In experiments on Mn3Ga (tetragonal DO22, I4/mmm), the band gap is 0 eV (a metal, no gap). According to WC, Mn3Ga in P63/mmc, No. 194 has a calculated VBM–CBM gap of 0.0 eV.
At the vdW-DF2 level, Ni3Co4Pt3 in P3m1, No. 156 shows a magnetic moment per atom of 1.0 μ_B/atom.
At the HSE06 hybrid DFT level, MnWP2 in P63/mmc (remark: doubtful) shows a heat of formation of -0.4 eV/atom.
According to HSEsol, Ba2CdSeO6 in Fm-3m (remark: doubtful) has a directionally averaged hole effective mass (harmonic mean) of 1.480 m₀.
At the DFT (PBEsol) level, Zr2MnIr2CuAl2 in P-4m2, No. 115 (P-4m2 order with 100% unlike pairs) shows a calculated VBM–CBM gap of 0.0 eV.
According to PET-OMAD-S (machine-learned potential), Sr2HgSn in P4/mmm (P4/mmm order with 67% unlike pairs) has a ΔE relative to the Fm-3m configuration of 40.06 meV atom⁻¹.
At the MACE-MPA-0 (machine-learned potential) level, In2Ga3As5 in Imm2 (+1% biaxial strain in the (001) plane) shows a volume per atom of 26 Å3/atom.
According to DFT (PBEsol), CuSbN2 in I-42d, No. 122 has a GH of 41.54 GPa, a modulus of elasticity (Hill average) of 113.7 GPa, an elastic stiffness coefficient c11 of 167.5 GPa, an elastic stiffness coefficient c12 of 124.0 GPa, an elastic stiffness coefficient c13 of 127.8 GPa and an elastic stiffness coefficient c33 of 204.7 GPa.
At the OFR2 level, Pb2H2Cl4 in P21/c, No. 14 shows a directionally averaged hole effective mass (harmonic mean) of 1.227 m₀.
According to RPA@r2SCAN, Sc2TaNbN4O2 in Pm, No. 6 has a heat of formation of -1.9 eV/atom.
According to SevenNet-l3i5 (machine-learned potential), FeMn2S4 in C2/m, No. 12 has a GH of 56.53 GPa, a modulus of elasticity (Hill average) of 142.5 GPa, a ν_VRH of 0.261, a polycrystalline longitudinal elastic wave velocity vl of 5.744 km s⁻¹, an isotropic aggregate VS of 3.268 km s⁻¹ and an elastic Debye temperature θD of 457.9 K.
At the rVV10 level, CH7N7O4 in Pc, No. 7 (-0.75% biaxial strain in the (001) plane) (remark: doubtful) shows a directionally averaged hole effective mass (harmonic mean) of 4.273 m₀.